Computed values

- cation-first GaAs-on-Ga3InAs4 heterojunction at a strain of +0.3%: LDA (remark: positive if it keeps its carrier in the second material) conduction-band discontinuity ΔE_C 0.123 eV
- L12 ScPt3 in Pm-3m: r2SCAN+rVV10 mass per unit volume 16.82 g/cm3, atomisation energy per atom 6.76 eV per atom, density of states at the Fermi energy 0.72 per eV per atom
- AcGeTl in P3m1, trigonal: the learned potential PET-MAD, at its own relaxed structure and not DFT's equilibrium volume predicted by a machine-learned interatomic potential 30.03 Å^3/atom, MLIP formation energy (MLIP-relaxed structures) -0.495 eV per atom, ML-potential decomposition energy (negative if stable, all structures relaxed with the same potential) 72 meV per atom
- CeHf2W6 in P-3m1, no spin: DFT-PBE formation energy from the elements 0.00 eV per atom